DFT results

Compound & Symmetry & Theory & Remark & E$_f$ [eV atom⁻¹] \\
\hline
Ti$_5$MoZn$_4$ & No. 123 & DFT-PBEsol & - & -0.2 \\
Ag$_8$In$_3$ & No. 12 & DFT-HSE06 & doubtful: it includes the strain energy of another functional's geometry & -0.1 \\